DFT results

When a Zn atom (bonded to 4 O; to 5 O without the defect; 2.37 Å from the defect) at an O vacancy (charge +2; the missing O was bonded to 1 In and 3 Zn; nearest metals Zn at 2.4 Å, Zn at 2.5 Å, Zn at 2.7 Å, Zn at 3.1 Å and In at 3.1 Å) in amorphous oxide of In and Zn in the atomic ratio 1:5 is calculated with LAK on r²SCAN geometries (remark: such values missed their lab check; a learned potential made the glass; includes a lasting rearrangement of the glass), the nuclear quadrupole coupling constant C_Q of ⁶⁷Zn is 20.6 MHz.

We ran HSE06 on r²SCAN geometries on a Zn atom (bonded to 4 O at 1.84 to 2.09 Å) in amorphous oxide of Ga and Zn in the atomic ratio 1:5 (quenched sample no. 5, free of defects) (remark: such values missed their lab check; a learned potential made the glass) and found that its nuclear quadrupole coupling constant C_Q of ⁶⁷Zn is -30.7 MHz.